Calculated properties

At the r2SCAN+SOC level, TaZn7 [No. 225] shows a DOS within ~0.4 eV of E_F of 0.292 states/eV per atom.

At the r²SCAN level, Co2Fe(1 1 0) [No. 12] (3.4-Å-thick slab) shows a workfunction of 4.09 eV.